First-principles data

1. free-standing Hf$_{0.5}$Zr$_{0.5}$O$_2$ slab (parent phase: tetragonal P42/nmc, orientation: (112), cation layers: 8), indexed on a 3.6 × 3.6 × 5.2 Å cell, Hf and Zr in alternate planes, with 1 × (O replaced by 2 F) on each face per 37 Å² cell: one-shot HSE06 on r²SCAN+rVV10 orbitals and geometries (remark: not checked against measurements; the film left that phase as it relaxed, and what it became depends on the search; the k-mesh can miss a band edge) ionisation energy (mean of both faces) 8.93 eV, electron affinity averaged over both surfaces 3.23 eV, computed E$_{gap}$ (counting any surface states) 5.70 eV